Formula; Space group; Theory; Result
Al1 Co2 Ta1; No. 123; HSE06 hybrid DFT; "density of electronic states g(E) within roughly 0.2 eV on either side of the Fermi level 0.479 states/eV per atom; average electron speed at the Fermi level 5.639 10⁵ m/s; polycrystalline shear modulus in the Voigt-Reuss-Hill approximation 104.7 GPa; E_Hill 271.6 GPa; elastic tensor component C11 333.4 GPa; elastic tensor component C12 193.9 GPa"
phi-AgIn2; I4/mcm; r2SCAN meta-GGA; "density of electronic states g(E) within roughly 0.2 eV on either side of the Fermi level 0.380 states/eV per atom; intraband plasma frequency ωp (isotropic average) 8.160 eV; intraband plasma energy for polarisation parallel to the basal plane 8.354 eV; Drude ħω_p (c-axis component) 7.757 eV; product of resistivity and electron mean free path, averaged over directions 9.588 10⁻¹⁶ Ω m²; in-plane ρλ product 9.193 10⁻¹⁶ Ω m²"